Relaxed structures from a DFT study of B at the Σ19 (116)[1-10] symmetric tilt grain boundary in bcc W

They can include metastable forms and reference structures, such as a clean host or a free molecule. Learned potentials proposed many of the starting structures, and made any amorphous part.

A slab (BW100), relaxed in r2SCAN with the first 14 atoms held:
101
Lattice="4.4816 6.9066 0 -4.4816 6.9066 0 0 0 38.1" pbc="T T F"
W -1.12 4.645 16.934
W -1.12 11.553 16.934
W 1.121 2.416 17.765
W 1.121 9.322 17.765
W 1.121 5.009 18.332
W -1.12 7.203 18.313
W 3.362 7.202 18.313
W 1.121 11.916 18.332
W -1.12 4.734 19.692
W -1.12 11.641 19.692
W -3.361 7.05 19.906
W 1.121 7.05 19.906
W -1.12 2.185 20.44
W -1.12 9.092 20.44
W 1.12 2.001 6.497
W 1.12 8.907 6.497
W -1.121 7.115 6.909
W 3.361 7.115 6.909
W 1.12 4.577 7.412
W 1.12 11.484 7.412
W -1.121 2.52 7.839
W -1.121 9.426 7.839
W -3.362 7.199 8.335
W 1.12 7.199 8.335
W -1.121 5.053 8.822
W -1.121 11.96 8.822
W 1.12 2.88 9.388
W 1.12 9.787 9.388
W -1.121 7.6 9.91
W 3.361 7.6 9.909
W -3.361 5.413 10.434
W 1.12 5.413 10.434
W -1.121 3.236 10.912
W -1.121 10.143 10.912
W -3.361 7.95 11.43
W 1.12 7.95 11.43
W -1.12 5.772 11.944
W 3.361 5.772 11.944
W 1.121 3.584 12.451
W 1.12 10.491 12.451
W -1.12 8.315 12.995
W 3.361 8.315 12.995
W -3.361 6.133 13.49
W 1.121 6.133 13.49
W -1.12 3.935 13.97
W -1.12 10.842 13.97
W 1.121 1.765 14.534
W 1.121 8.672 14.534
W -1.12 6.505 15.028
W 3.362 6.505 15.028
W 1.121 4.282 15.475
W 1.121 11.189 15.475
W -1.12 2.116 16.132
W -1.12 9.023 16.132
W -3.361 6.905 16.576
W 1.121 6.905 16.576
W 1.121 4.362 21.093
W 1.122 11.268 21.093
W -1.12 6.616 21.524
W 3.362 6.616 21.528
W 1.121 1.857 22.013
W 1.121 8.764 22.013
W -1.12 4.018 22.605
W -1.12 10.925 22.602
W -3.362 6.228 23.065
W 1.122 6.228 23.065
W -1.12 8.405 23.586
W 3.362 8.408 23.578
W 1.12 3.677 24.116
W 1.122 10.584 24.116
W -1.12 5.865 24.604
W 3.362 5.863 24.61
W -3.36 8.05 25.114
W 1.12 8.05 25.114
W -1.12 10.226 25.642
W -1.12 3.321 25.651
W -3.358 5.501 26.16
W 1.118 5.501 26.16
W -1.12 7.684 26.676
W 3.362 7.688 26.655
W 1.127 2.961 27.193
W 1.115 9.868 27.193
W -1.12 5.14 27.666
W -1.12 12.033 27.679
W -3.34 7.332 28.192
W 1.1 7.332 28.192
W -1.12 2.642 28.715
W -1.12 9.508 28.712
W 1.127 4.779 29.284
W 1.114 11.685 29.284
W 3.361 6.987 29.648
W -1.12 6.942 29.788
W 1.141 2.215 30.291
W 1.101 9.122 30.291
W -1.12 4.363 30.689
W -1.12 11.327 30.791
W -3.502 6.667 31.198
W 1.261 6.667 31.198
W -1.12 1.75 31.61
W -1.12 8.68 31.621
B 3.361 6.406 31.892

A slab (BW99), relaxed in r2SCAN with the first 14 atoms held:
100
Lattice="4.4816 6.9066 0 -4.4816 6.9066 0 0 0 38.1" pbc="T T F"
W -1.12 4.645 16.934
W -1.12 11.553 16.934
W 1.121 2.416 17.765
W 1.121 9.322 17.765
W 1.121 5.009 18.332
W -1.12 7.203 18.313
W 3.362 7.202 18.313
W 1.121 11.916 18.332
W -1.12 4.734 19.692
W -1.12 11.641 19.692
W -3.361 7.05 19.906
W 1.121 7.05 19.906
W -1.12 2.185 20.44
W -1.12 9.092 20.44
W 1.121 2 6.497
W 1.121 8.907 6.497
W -1.119 7.115 6.909
W 3.362 7.115 6.909
W 1.121 4.577 7.412
W 1.121 11.483 7.412
W -1.12 2.519 7.839
W -1.12 9.426 7.839
W -3.36 7.199 8.334
W 1.121 7.199 8.334
W -1.12 5.053 8.822
W -1.12 11.96 8.822
W 1.121 2.88 9.388
W 1.121 9.786 9.388
W -1.12 7.6 9.909
W 3.362 7.6 9.909
W -3.36 5.412 10.434
W 1.121 5.412 10.434
W -1.12 3.236 10.912
W -1.12 10.142 10.912
W -3.36 7.95 11.43
W 1.121 7.95 11.43
W -1.12 5.772 11.943
W 3.362 5.772 11.943
W 1.121 3.584 12.45
W 1.121 10.491 12.45
W -1.12 8.314 12.995
W 3.362 8.314 12.995
W -3.36 6.132 13.49
W 1.121 6.132 13.49
W -1.12 3.935 13.97
W -1.12 10.841 13.97
W 1.121 1.765 14.534
W 1.121 8.671 14.534
W -1.12 6.504 15.027
W 3.362 6.504 15.027
W 1.121 4.282 15.475
W 1.121 11.188 15.475
W -1.12 2.116 16.132
W -1.12 9.023 16.132
W -3.36 6.905 16.576
W 1.121 6.905 16.576
W 1.121 4.364 21.092
W 1.122 11.27 21.092
W -1.12 6.617 21.529
W 3.362 6.616 21.526
W 1.121 1.86 22.01
W 1.122 8.766 22.01
W -1.12 4.019 22.603
W -1.12 10.926 22.602
W -3.361 6.23 23.065
W 1.121 6.23 23.065
W -1.12 8.41 23.589
W 3.362 8.41 23.586
W 1.121 3.682 24.115
W 1.122 10.589 24.115
W -1.12 5.866 24.614
W 3.362 5.87 24.608
W -3.361 8.051 25.107
W 1.122 8.051 25.107
W -1.119 3.318 25.646
W -1.119 10.233 25.642
W -3.356 5.506 26.163
W 1.118 5.506 26.163
W -1.119 7.675 26.677
W 3.362 7.681 26.679
W 1.114 2.967 27.182
W 1.129 9.874 27.182
W -1.119 5.153 27.69
W -1.119 12.066 27.666
W -3.357 7.347 28.186
W 1.118 7.346 28.186
W -1.119 9.528 28.646
W -1.119 2.614 28.712
W 1.13 4.784 29.284
W 1.113 11.69 29.284
W -1.119 6.977 29.817
W 3.362 6.969 29.796
W 1.161 2.198 30.304
W 1.082 9.105 30.305
W -1.119 4.281 30.694
W -1.119 11.177 30.656
B -1.119 9.004 30.938
W -3.362 6.656 31.108
W 1.123 6.656 31.108
W -1.119 1.868 31.616

A slab (W99), relaxed in r2SCAN with the first 14 atoms held:
99
Lattice="4.4816 6.9066 0 -4.4816 6.9066 0 0 0 38.1" pbc="T T F"
W -1.12 4.646 16.934
W -1.12 11.552 16.934
W 1.121 2.415 17.765
W 1.121 9.322 17.765
W 1.121 5.009 18.332
W -1.12 7.202 18.313
W 3.362 7.202 18.313
W 1.121 11.916 18.332
W -1.12 4.734 19.692
W -1.12 11.641 19.692
W -3.361 7.05 19.906
W 1.121 7.05 19.906
W -1.12 2.185 20.44
W -1.12 9.092 20.44
W 1.121 2 6.497
W 1.121 8.907 6.497
W -1.12 7.115 6.909
W 3.362 7.115 6.909
W 1.121 4.577 7.412
W 1.121 11.483 7.412
W -1.12 2.519 7.839
W -1.12 9.426 7.839
W -3.361 7.199 8.335
W 1.121 7.199 8.335
W -1.12 5.053 8.822
W -1.12 11.96 8.822
W 1.121 2.88 9.389
W 1.121 9.786 9.388
W -1.12 7.6 9.91
W 3.362 7.6 9.91
W -3.36 5.412 10.434
W 1.121 5.412 10.434
W -1.12 3.236 10.912
W -1.12 10.142 10.912
W -3.361 7.95 11.43
W 1.121 7.95 11.43
W -1.12 5.772 11.944
W 3.362 5.772 11.944
W 1.121 3.584 12.451
W 1.121 10.491 12.451
W -1.12 8.314 12.995
W 3.362 8.314 12.995
W -3.361 6.132 13.49
W 1.121 6.132 13.49
W -1.12 3.935 13.97
W -1.12 10.841 13.97
W 1.121 1.765 14.534
W 1.121 8.671 14.534
W -1.12 6.505 15.028
W 3.362 6.504 15.028
W 1.121 4.282 15.475
W 1.121 11.189 15.475
W -1.12 2.116 16.131
W -1.12 9.023 16.132
W -3.361 6.905 16.576
W 1.121 6.905 16.576
W 1.121 4.361 21.09
W 1.121 11.268 21.09
W -1.12 6.615 21.53
W 3.362 6.614 21.525
W 1.12 1.857 22.008
W 1.122 8.764 22.008
W -1.12 4.02 22.605
W -1.12 10.922 22.606
W -3.36 6.23 23.064
W 1.121 6.23 23.064
W -1.12 8.407 23.587
W 3.362 8.409 23.588
W 1.12 3.679 24.111
W 1.122 10.585 24.111
W -1.12 5.864 24.614
W 3.362 5.863 24.6
W -3.361 8.048 25.106
W 1.122 8.048 25.106
W -1.12 3.316 25.649
W -1.12 10.225 25.655
W -3.357 5.503 26.158
W 1.118 5.503 26.158
W -1.12 7.685 26.677
W 3.362 7.677 26.674
W 1.122 2.966 27.172
W 1.12 9.872 27.172
W -1.12 5.154 27.699
W -1.12 12.054 27.655
W -3.358 7.333 28.181
W 1.118 7.333 28.181
W -1.12 2.603 28.714
W -1.12 9.509 28.742
W 1.13 4.785 29.282
W 1.112 11.691 29.282
W 3.362 6.931 29.787
W -1.12 6.961 29.797
W 1.097 2.176 30.247
W 1.145 9.083 30.247
W -1.12 11.266 30.585
W -1.12 4.319 30.69
W -3.32 6.684 31.119
W 1.081 6.684 31.119
W -1.12 1.871 31.6

A slab (BW100), relaxed in r2SCAN with the first 14 atoms held:
101
Lattice="4.4816 6.9066 0 -4.4816 6.9066 0 0 0 38.1" pbc="T T F"
W -1.12 4.645 16.934
W -1.12 11.553 16.934
W 1.121 2.416 17.765
W 1.121 9.322 17.765
W 1.121 5.009 18.332
W -1.12 7.203 18.313
W 3.362 7.202 18.313
W 1.121 11.916 18.332
W -1.12 4.734 19.692
W -1.12 11.641 19.692
W -3.361 7.05 19.906
W 1.121 7.05 19.906
W -1.12 2.185 20.44
W -1.12 9.092 20.44
W 1.122 2 6.497
W 1.122 8.906 6.497
W -1.119 7.115 6.909
W 3.363 7.115 6.909
W 1.122 4.577 7.412
W 1.122 11.483 7.412
W -1.119 2.519 7.839
W -1.119 9.426 7.839
W -3.36 7.198 8.334
W 1.122 7.198 8.334
W -1.119 5.053 8.822
W -1.119 11.96 8.822
W 1.122 2.879 9.388
W 1.122 9.786 9.388
W -1.119 7.6 9.909
W 3.362 7.6 9.909
W -3.36 5.412 10.434
W 1.122 5.412 10.434
W -1.119 3.235 10.912
W -1.119 10.142 10.912
W -3.36 7.95 11.43
W 1.122 7.949 11.43
W -1.119 5.771 11.943
W 3.362 5.771 11.943
W 1.121 3.584 12.45
W 1.121 10.49 12.45
W -1.119 8.314 12.995
W 3.362 8.314 12.995
W -3.36 6.132 13.49
W 1.121 6.132 13.49
W -1.119 3.935 13.97
W -1.119 10.841 13.97
W 1.121 1.764 14.534
W 1.121 8.671 14.534
W -1.119 6.504 15.027
W 3.362 6.504 15.027
W 1.121 4.281 15.475
W 1.121 11.188 15.475
W -1.12 2.115 16.132
W -1.12 9.022 16.132
W -3.36 6.904 16.576
W 1.121 6.904 16.576
W 1.121 4.36 21.092
W 1.121 11.267 21.09
W -1.12 6.614 21.529
W 3.362 6.614 21.529
W 1.121 1.857 22.011
W 1.121 8.764 22.013
W -1.12 4.018 22.603
W -1.119 10.925 22.603
W -3.361 6.227 23.061
W 1.121 6.227 23.061
W -1.12 8.405 23.588
W 3.362 8.405 23.588
W 1.121 3.679 24.116
W 1.121 10.584 24.11
W -1.119 5.864 24.616
W 3.361 5.864 24.616
W -3.361 8.046 25.114
W 1.121 8.051 25.117
W -1.119 3.315 25.642
W -1.121 10.222 25.642
W 1.121 5.51 26.149
W -3.361 5.504 26.152
W -1.121 7.68 26.686
W 3.363 7.68 26.686
W 1.121 2.942 27.19
W 1.121 9.857 27.185
W -1.122 5.146 27.686
W -1.118 12.053 27.686
W -3.361 7.324 28.195
W 1.121 7.346 28.211
W -1.122 2.619 28.701
W -1.118 9.526 28.701
W 1.121 4.796 29.172
W 1.121 11.684 29.225
W -1.129 6.977 29.815
W 3.37 6.977 29.815
W 1.121 2.23 30.324
W 1.121 9.149 30.325
W -1.055 4.385 30.776
W -1.185 11.292 30.776
W -3.361 6.372 31.133
W 1.121 6.467 31.17
B 1.121 4.271 31.468
W -1.141 1.938 31.613
W -1.099 8.844 31.613

A slab (W100), relaxed in r2SCAN with the first 14 atoms held:
100
Lattice="4.4816 6.9066 0 -4.4816 6.9066 0 0 0 38.1" pbc="T T F"
W -1.12 4.645 16.934
W -1.12 11.553 16.934
W 1.121 2.416 17.765
W 1.121 9.322 17.765
W 1.121 5.009 18.332
W -1.12 7.203 18.313
W 3.362 7.202 18.313
W 1.121 11.916 18.332
W -1.12 4.734 19.692
W -1.12 11.641 19.692
W -3.361 7.05 19.906
W 1.121 7.05 19.906
W -1.12 2.185 20.44
W -1.12 9.092 20.44
W 1.121 2 6.497
W 1.121 8.906 6.497
W -1.12 7.114 6.909
W 3.362 7.114 6.909
W 1.121 4.577 7.412
W 1.121 11.483 7.412
W -1.119 2.519 7.839
W -1.119 9.425 7.839
W -3.36 7.198 8.334
W 1.121 7.198 8.334
W -1.12 5.053 8.821
W -1.12 11.96 8.821
W 1.121 2.88 9.388
W 1.121 9.786 9.388
W -1.12 7.6 9.909
W 3.362 7.6 9.909
W -3.36 5.412 10.434
W 1.121 5.412 10.434
W -1.12 3.236 10.912
W -1.12 10.142 10.912
W -3.36 7.95 11.43
W 1.121 7.95 11.43
W -1.12 5.772 11.943
W 3.362 5.772 11.943
W 1.121 3.584 12.45
W 1.121 10.491 12.45
W -1.12 8.314 12.995
W 3.362 8.314 12.995
W -3.36 6.133 13.489
W 1.121 6.133 13.489
W -1.12 3.935 13.97
W -1.12 10.842 13.97
W 1.121 1.765 14.534
W 1.121 8.671 14.534
W -1.12 6.505 15.028
W 3.362 6.505 15.027
W 1.121 4.282 15.475
W 1.121 11.189 15.475
W -1.12 2.116 16.131
W -1.12 9.023 16.131
W -3.36 6.905 16.575
W 1.121 6.905 16.575
W 1.121 4.362 21.091
W 1.121 11.268 21.091
W -1.12 6.616 21.527
W 3.362 6.616 21.527
W 1.121 1.858 22.009
W 1.121 8.764 22.009
W -1.12 4.019 22.605
W -1.12 10.925 22.605
W -3.36 6.23 23.066
W 1.121 6.23 23.066
W -1.12 8.408 23.585
W 3.362 8.408 23.585
W 1.121 3.68 24.114
W 1.121 10.586 24.114
W -1.12 5.866 24.608
W 3.362 5.866 24.608
W -3.361 8.05 25.111
W 1.121 8.05 25.111
W -1.12 3.319 25.651
W -1.12 10.226 25.651
W -3.36 5.505 26.157
W 1.121 5.505 26.157
W -1.12 7.682 26.673
W 3.362 7.682 26.674
W 1.121 2.97 27.184
W 1.121 9.876 27.184
W -1.12 5.146 27.667
W -1.12 12.053 27.667
W -3.361 7.333 28.193
W 1.121 7.333 28.193
W -1.12 2.613 28.715
W -1.12 9.52 28.715
W 1.121 4.788 29.279
W 1.121 11.695 29.279
W -1.12 6.933 29.767
W 3.362 6.933 29.767
W 1.122 2.257 30.261
W 1.121 9.164 30.261
W -1.12 4.314 30.687
W -1.12 11.219 30.688
W -3.36 6.856 31.195
W 1.121 6.856 31.195
W -1.119 1.734 31.603
W -1.119 8.639 31.605
